Calculated properties

SnGeF6 (C2/m) was studied in r2SCAN, where its modulus of rigidity (G) equals 12.5 GPa, its Young's modulus equals 32.7 GPa, its negative ratio of transverse to axial strain equals 0.31, its mass per unit volume equals 4.80 g/cm3, its bulk modulus of elasticity equals 4.6 GPa and its universal elastic anisotropy index equals 42.